Simulation summary

Calculations on CaCs2Sb2Yb (P-4m2) with r²SCAN+rVV10 shifted to the HSE06 gap yield a long-wavelength refractive index of 2.30, an ion-clamped dielectric constant of 5.30, an optical constant n at 589 nm of 2.62, a birefringence Δn at long wavelengths of 0.013, an optical anisotropy Δn (589 nm) of 0.019 and a photon energy at which the direct absorption coefficient reaches 1 μm⁻¹ of 2.19 eV.

Calculations on KPt2Te3 (R-3m) with r²SCAN+rVV10 shifted to the HSE06 gap yield a long-wavelength refractive index of 3.50, an ion-clamped dielectric constant of 12.3, an optical constant n at 589 nm of 4.25, a birefringence Δn at long wavelengths of 0.820, an optical anisotropy Δn (589 nm) of 1.659 and a photon energy at which the direct absorption coefficient reaches 1 μm⁻¹ of 0.88 eV.

With r²SCAN+rVV10 shifted to the HSE06 gap, we obtain for BaNpS4Tl (I4mm) a long-wavelength refractive index of 2.71, an ion-clamped dielectric constant of 7.37, an optical constant n at 589 nm of 3.00, a birefringence Δn at long wavelengths of 0.255, an optical anisotropy Δn (589 nm) of 0.392 and a photon energy at which the direct absorption coefficient reaches 1 μm⁻¹ of 1.54 eV.

Calculations on EuTaO4 (P2/c) with r²SCAN shifted to the HSE06 gap yield a long-wavelength refractive index of 2.02, an ion-clamped dielectric constant of 4.07, an optical constant n at 589 nm of 2.06, a birefringence Δn at long wavelengths of 0.104, an optical anisotropy Δn (589 nm) of 0.111 and an Abbe number of 31.

Calculations on BiCCaFO4 (Pcca) with r²SCAN shifted to the HSE06 gap yield a long-wavelength refractive index of 1.93, an ion-clamped dielectric constant of 3.71, an optical constant n at 589 nm of 1.96, a birefringence Δn at long wavelengths of 0.031, an optical anisotropy Δn (589 nm) of 0.035 and an Abbe number of 34.

Calculations on C18H24N2O4Pd (P-1) with r²SCAN+rVV10 shifted to the HSE06 gap yield a long-wavelength refractive index of 1.72, an ion-clamped dielectric constant of 2.97, an optical constant n at 589 nm of 1.76, a birefringence Δn at long wavelengths of 0.174, an optical anisotropy Δn (589 nm) of 0.187 and an Abbe number of 31.

Calculations on FePa6Cl15 (I4/mmm) with r²SCAN+U+rVV10 shifted to the HSE06 gap yield a long-wavelength refractive index of 2.44, an ion-clamped dielectric constant of 5.97, an optical constant n at 589 nm of 2.17, a birefringence Δn at long wavelengths of 0.082, an optical anisotropy Δn (589 nm) of 0.407 and a photon energy at which the direct absorption coefficient reaches 1 μm⁻¹ of 1.19 eV.

Calculations on MgVSiO5 (P1) with r²SCAN+U shifted to the HSE06 gap yield a long-wavelength refractive index of 1.93, an ion-clamped dielectric constant of 3.72, an optical constant n at 589 nm of 1.98, a birefringence Δn at long wavelengths of 0.175, an optical anisotropy Δn (589 nm) of 0.201 and an Abbe number of 25.

Calculations on Ac2BiH3 (C2/m) with r²SCAN shifted to the HSE06 gap yield a long-wavelength refractive index of 3.24, an ion-clamped dielectric constant of 10.5, an optical constant n at 589 nm of 3.80, a birefringence Δn at long wavelengths of 0.113, an optical anisotropy Δn (589 nm) of 0.673 and a photon energy at which the direct absorption coefficient reaches 1 μm⁻¹ of 1.44 eV.

Calculations on Lu2MnO2Se2 (P-4m2) with r²SCAN shifted to the HSE06 gap yield a long-wavelength refractive index of 2.43, an ion-clamped dielectric constant of 5.91, an optical constant n at 589 nm of 2.57, a birefringence Δn at long wavelengths of 0.088, an optical anisotropy Δn (589 nm) of 0.122 and an Abbe number of 12.

With r²SCAN+rVV10 shifted to the HSE06 gap, we obtain for BrH2Y (R-3m) a long-wavelength refractive index of 2.24, an ion-clamped dielectric constant of 5.02, an optical constant n at 589 nm of 2.39, a birefringence Δn at long wavelengths of 0.145, an optical anisotropy Δn (589 nm) of 0.243 and a photon energy at which the direct absorption coefficient reaches 1 μm⁻¹ of 2.70 eV.

Calculations on Br6I2MnNa6 (Fm-3m) with r²SCAN+U+rVV10 shifted to the HSE06 gap yield a long-wavelength refractive index of 1.75, an ion-clamped dielectric constant of 3.05, an optical constant n at 589 nm of 1.78, an Abbe number of 32, a photon energy at which the direct absorption coefficient reaches 1 μm⁻¹ of 5.30 eV and a calculated blueshift of the absorption onset from the bandgap of 0.52 eV.

Calculations on Ba2BiFeO5 (Cmc21) with r²SCAN+U shifted to the HSE06 gap yield a long-wavelength refractive index of 2.09, an ion-clamped dielectric constant of 4.35, an optical constant n at 589 nm of 2.16, a birefringence Δn at long wavelengths of 0.066, an optical anisotropy Δn (589 nm) of 0.078 and an Abbe number of 19.

With r²SCAN shifted to the HSE06 gap, we obtain for BiCa2O6Y (R-3) a long-wavelength refractive index of 1.97, an ion-clamped dielectric constant of 3.86, an optical constant n at 589 nm of 2.02, a birefringence Δn at long wavelengths of 0.001, an optical anisotropy Δn (589 nm) of 0.005 and an Abbe number of 24.

Calculations on Cs3NpS8Tb3 (R-3m) with r²SCAN+rVV10 shifted to the HSE06 gap yield a long-wavelength refractive index of 2.06, an ion-clamped dielectric constant of 4.23, an optical constant n at 589 nm of 2.12, a birefringence Δn at long wavelengths of 0.098, an optical anisotropy Δn (589 nm) of 0.118 and an Abbe number of 21.

Calculations on AlK2P2S7 (C2/m) with r²SCAN+rVV10 shifted to the HSE06 gap yield a long-wavelength refractive index of 2.12, an ion-clamped dielectric constant of 4.50, an optical constant n at 589 nm of 2.20, a birefringence Δn at long wavelengths of 0.183, an optical anisotropy Δn (589 nm) of 0.213 and an Abbe number of 20.

Calculations on BrSbTe (P3m1) with r²SCAN+rVV10 shifted to the HSE06 gap yield a long-wavelength refractive index of 3.39, an ion-clamped dielectric constant of 11.5, an optical constant n at 589 nm of 4.30, a birefringence Δn at long wavelengths of 0.313, an optical anisotropy Δn (589 nm) of 0.989 and a photon energy at which the direct absorption coefficient reaches 1 μm⁻¹ of 1.57 eV.

Calculations on C8H7F3O6PbS (P-1) with r²SCAN+rVV10 shifted to the HSE06 gap yield a long-wavelength refractive index of 1.81, an ion-clamped dielectric constant of 3.26, an optical constant n at 589 nm of 1.89, a birefringence Δn at long wavelengths of 0.425, an optical anisotropy Δn (589 nm) of 0.542 and an Abbe number of 11.

With r²SCAN shifted to the HSE06 gap, we obtain for PbLa2F8 (C2/m) a long-wavelength refractive index of 1.69, an ion-clamped dielectric constant of 2.87, an optical constant n at 589 nm of 1.71, a birefringence Δn at long wavelengths of 0.029, an optical anisotropy Δn (589 nm) of 0.029 and an Abbe number of 59.

With r²SCAN shifted to the HSE06 gap, we obtain for Na2MoTe4O12 (C2/c) a long-wavelength refractive index of 2.11, an ion-clamped dielectric constant of 4.45, an optical constant n at 589 nm of 2.19, a birefringence Δn at long wavelengths of 0.120, an optical anisotropy Δn (589 nm) of 0.143 and an Abbe number of 19.

Calculations on Bi2K3PuSe6 (C2/m) with r²SCAN+rVV10 shifted to the HSE06 gap yield a long-wavelength refractive index of 2.49, an ion-clamped dielectric constant of 6.22, an optical constant n at 589 nm of 2.65, a birefringence Δn at long wavelengths of 0.204, an optical anisotropy Δn (589 nm) of 0.262 and a photon energy at which the direct absorption coefficient reaches 1 μm⁻¹ of 3.38 eV.

Calculations on Fr2Mn3Cl8 (C2/m) with r²SCAN+U+rVV10 shifted to the HSE06 gap yield a long-wavelength refractive index of 1.70, an ion-clamped dielectric constant of 2.88, an optical constant n at 589 nm of 1.72, a birefringence Δn at long wavelengths of 0.010, an optical anisotropy Δn (589 nm) of 0.010 and an Abbe number of 42.

Calculations on NaO7S2Tl (P-1) with r²SCAN shifted to the HSE06 gap yield a long-wavelength refractive index of 1.68, an ion-clamped dielectric constant of 2.81, an optical constant n at 589 nm of 1.69, a birefringence Δn at long wavelengths of 0.005, an optical anisotropy Δn (589 nm) of 0.005 and an Abbe number of 50.

With r²SCAN shifted to the HSE06 gap, we obtain for CeNa3Pu2S6 (C2/m) a long-wavelength refractive index of 2.16, an ion-clamped dielectric constant of 4.66, an optical constant n at 589 nm of 2.26, a birefringence Δn at long wavelengths of 0.217, an optical anisotropy Δn (589 nm) of 0.298 and a photon energy at which the direct absorption coefficient reaches 1 μm⁻¹ of 2.50 eV.

With r²SCAN+rVV10 shifted to the HSE06 gap, we obtain for Sr3GaSb3 (P21/c) a long-wavelength refractive index of 3.21, an ion-clamped dielectric constant of 10.3, an optical constant n at 589 nm of 4.07, a birefringence Δn at long wavelengths of 0.038, an optical anisotropy Δn (589 nm) of 0.158 and a photon energy at which the direct absorption coefficient reaches 1 μm⁻¹ of 1.28 eV.

Calculations on Ba3MnO9Pu2 (P-3m1) with r²SCAN+U shifted to the HSE06 gap yield a long-wavelength refractive index of 2.44, an ion-clamped dielectric constant of 5.95, an optical constant n at 589 nm of 3.02, a birefringence Δn at long wavelengths of 0.022, an optical anisotropy Δn (589 nm) of 0.084 and a photon energy at which the direct absorption coefficient reaches 1 μm⁻¹ of 1.84 eV.

Calculations on C8H16CdCl4N6 (P-1) with r²SCAN+rVV10 shifted to the HSE06 gap yield a long-wavelength refractive index of 1.72, an ion-clamped dielectric constant of 2.95, an optical constant n at 589 nm of 1.74, a birefringence Δn at long wavelengths of 0.077, an optical anisotropy Δn (589 nm) of 0.081 and an Abbe number of 48.

Calculations on VP2O7 (P21/c) with r²SCAN+U shifted to the HSE06 gap yield a long-wavelength refractive index of 1.80, an ion-clamped dielectric constant of 3.25, an optical constant n at 589 nm of 1.86, a birefringence Δn at long wavelengths of 0.202, an optical anisotropy Δn (589 nm) of 0.247 and an Abbe number of 17.

With r²SCAN+U shifted to the HSE06 gap, we obtain for CrO12Ti6 (P-1) a long-wavelength refractive index of 2.58, an ion-clamped dielectric constant of 6.66, an optical constant n at 589 nm of 2.27, a birefringence Δn at long wavelengths of 0.154, an optical anisotropy Δn (589 nm) of 0.234 and a photon energy at which the direct absorption coefficient reaches 1 μm⁻¹ of 1.33 eV.

Calculations on C8H10N2O2 (P21) with r²SCAN+rVV10 shifted to the HSE06 gap yield a long-wavelength refractive index of 1.72, an ion-clamped dielectric constant of 2.97, an optical constant n at 589 nm of 1.76, a birefringence Δn at long wavelengths of 0.212, an optical anisotropy Δn (589 nm) of 0.237 and an Abbe number of 27.

With r²SCAN+rVV10 shifted to the HSE06 gap, we obtain for CsEr3Se5 (Pnma) a long-wavelength refractive index of 2.39, an ion-clamped dielectric constant of 5.70, an optical constant n at 589 nm of 2.57, a birefringence Δn at long wavelengths of 0.076, an optical anisotropy Δn (589 nm) of 0.102 and a photon energy at which the direct absorption coefficient reaches 1 μm⁻¹ of 2.86 eV.

Calculations on BiOS2Sb (P4/nmm) with r²SCAN+rVV10 shifted to the HSE06 gap yield a long-wavelength refractive index of 4.98, an ion-clamped dielectric constant of 24.8, a birefringence Δn at long wavelengths of 2.726, an optical anisotropy Δn (589 nm) of 0.888, a photon energy at which the direct absorption coefficient reaches 1 μm⁻¹ of 0.49 eV and a calculated blueshift of the absorption onset from the bandgap of 0.00 eV.